DFT results

MoAg8 [I4/mmm]; SevenNet-l3i5 (machine-learned potential); lowest optical phonon at the zone centre (negative if imaginary) 81.77 cm⁻¹
PdIn [Pm-3m], -1% biaxial strain in the (111) plane; PBEsol; lowest optical phonon at the zone centre (negative if imaginary) 138.2 cm⁻¹